DFT results

MS0 run on CrTiP₈ [#5] (remark: doubtful) finished: ΔE_f = -0.35 eV atom⁻¹